When CaMg2Ag2Sn2 in R-3m is calculated with DFT-r2SCAN, the cell volume per atom is 23.1 Å³/atom.
We ran DFT-r2SCAN on Li8ZrO6 in R-3 and found that its electron occupation of the 4d subshell per zirconium atom is 1.9, its Zr 4d-band center vs. VBM (occupied states) is -2.48 eV, its electron occupation of the 2p subshell per oxygen atom is 5.3 and its O 2p-band center vs. VBM (occupied states) is -1.36 eV.
We ran DFT-r2SCAN on Hf3Mn2Ir in P4/mmm and found that its N(EF) including spin-orbit coupling is 0.59 per eV per atom and its cohesive energy including spin-orbit coupling is 5.54 eV atom⁻¹.
We ran DFT-r2SCAN on Y3Zn3Ga8 in Immm and found that its cell volume per atom is 18.2 Å³/atom.
When Tl3TaSeS3 in R3m is calculated with r2SCAN+rVV10, the electron effective mass in the ab plane is 1.7 m0 and the electron effective mass along [001] is 0.55 m0.
When La5Ni2Al in I4/mcm is calculated with DFT-r2SCAN, the electron occupation of the 3p subshell per aluminum atom is 2.1 and the occupied Al 3p band center relative to the Fermi level is -1.21 eV.
We ran DFT-r2SCAN on ZrOsP in Pnma and found that its electron occupation of the 4d subshell per zirconium atom is 3.2, its occupied Zr 4d band center relative to the Fermi level is -3.04 eV, its electron occupation of the 5d subshell per osmium atom is 7.0, its occupied Os 5d band center relative to the Fermi level is -3.18 eV, its electron occupation of the 3p subshell per phosphorus atom is 3.5 and its occupied P 3p band center relative to the Fermi level is -5.55 eV.
When MnRh4Zn2Sn in P4/mmm is calculated with DFT-r2SCAN, the cell volume per atom is 14.3 Å³/atom.